CGaTi3 (space group #59) by r2SCAN → density of states at the Fermi level 0.48 per eV per atom
antiperovskite IrMn3N by r2SCAN → average Bader charge of Mn 1.02 e, average Bader charge of Ir -1.46 e, average Bader charge of N -1.59 e
GdSn2 (space group #63) by r2SCAN → N(EF) including spin-orbit coupling 0.39 per eV per atom
BaY2ZnS5 (space group I4/mcm) by r2SCAN → G-modulus 38.8 GPa, elastic modulus (E) 98.5 GPa, Poisson's ratio 0.27, D_calc 4.48 g/cm³, bulk modulus −V(∂P/∂V) 71.5 GPa, elastic anisotropy index Aᵁ 0.16
SiTaY (space group #129) by r2SCAN → volume per atom 20.7 Å³/atom
B1 rubidium fluoride by r2SCAN → pressure derivative of the band gap 131 meV/GPa, calculated derivative of the band gap with respect to ln V -3.97 eV, calculated volume deformation potential of the minimum direct band gap -5.10 eV, bulk modulus −V(∂P/∂V) 30.4 GPa; vs experimental value: bulk modulus 26.2 GPa
Ga3Rh (space group #63) by r2SCAN → reflectance at 450 nm 52 %, reflectance at 550 nm 51 %, reflectance at 633 nm 50 %, reflectance at 650 nm 50 %
GaRh2Y (space group #123) by r2SCAN → reflectance trough wavelength 610 nm, reflectivity at the bottom of the spectral dip 51 %
F6Ni2Zn (space group #136) by r2SCAN+U → m*_DOS (electrons) 0.51 mₑ, effective density of states for electrons at T = 300 K 9.2e+18 cm^-3, separation between the lowest conduction band and the next one of the same spin 0.21 eV, effective mass of holes 4.5 mₑ, m*_DOS,h 5.5 mₑ, Nv at 300 K 3.2e+20 cm^-3
K2LuNaP2 (space group #72) by r2SCAN+rVV10 → unsigned quadrupole coupling constant (QCC) of Na 2.22 MHz, highest ν_NQR(Na) 1.27 MHz, principal EFG component Vzz at the Lu site -13.9 ×10²¹ V/m², Lu-site field-gradient asymmetry parameter 0.46, unsigned quadrupole coupling constant (QCC) of Lu 1176 MHz, highest ν_NQR(Lu) 247 MHz
CoMnP (space group #62) by r2SCAN → local magnetic moment on Mn 3.14 μB, local magnetic moment on Co 0.08 μB, local magnetic moment on P -0.07 μB
Bi6GaIn8 (space group #148) by r2SCAN+rVV10 → N(EF) including spin-orbit coupling 0.41 per eV per atom
InRu4Ti5 (space group #123) by r2SCAN → unscreened Drude ħω_p 2.19 eV, smallest eigenvalue of the unscreened plasma frequency tensor 1.08 eV, energy of the lowest plasmon mode 11.27 eV, solar absorptance of an opaque sample 42 %, visible light transmission (VLT) through a 10 nm film 12 %, width of the hyperbolic frequency range 0.00 eV
AlBa4Ge3 (space group #25) by r2SCAN → occupation n_4p per Ge atom 3.6, centre of gravity of the occupied Ge 4p states with respect to the Fermi energy -1.92 eV
strontium zirconate (space group #148) by r2SCAN → E_f -3.52 eV per atom; vs experimental value: SrZrO3 (Pnma): formation enthalpy -3.6634 eV/atom (298 K)
CLu5Si3 (space group #193) by r2SCAN → closest Lu–C contact distance 2.39 angstrom, closest Lu–Si contact distance 2.91 angstrom
SbTi4 (space group #74) by r2SCAN → G-modulus 51.0 GPa, elastic modulus (E) 133 GPa, Poisson's ratio 0.31, D_calc 5.95 g/cm³, bulk modulus −V(∂P/∂V) 114 GPa, elastic anisotropy index Aᵁ 1.8
K2HfSeS2 (space group Cmcm) by r2SCAN+rVV10 → conduction-band effective mass along c 0.27 mₑ, me* along a 1.6 mₑ, conduction-band effective mass along b 5.2 mₑ
Ti6SnN (space group R-3m) by r2SCAN → average Bader charge of Ti 0.64 e, average Bader charge of Sn -1.74 e, average Bader charge of N -2.11 e
IrMn3Zr2 (space group #166) by r2SCAN → local magnetic moment on Zr -0.28 μB, local magnetic moment on Ir 0.08 μB
Al4LaNi (space group #51) by r2SCAN → principal EFG component Vzz at the La site 7.17 ×10²¹ V/m², La-site field-gradient asymmetry parameter 0.30, unsigned quadrupole coupling constant (QCC) of La 35.7 MHz, highest ν_NQR(La) 7.59 MHz, principal EFG component Vzz at the Ni site 1.87 ×10²¹ V/m², Ni-site field-gradient asymmetry parameter 0.13
InPtSc2 (space group #123) by r2SCAN → color coordinate L* 74, a* coordinate in CIELAB color space 2, CIELAB yellow-blue coordinate b* 6, CIE 1976 a,b chroma 6
K3TaF8 (space group P63mc) by r2SCAN → splitting of the top two valence bands 0.42 eV
Ni3Pt (space group #194) by r2SCAN → volume scaling exponent of the magnetic moment 1.23, bulk modulus −V(∂P/∂V) 200 GPa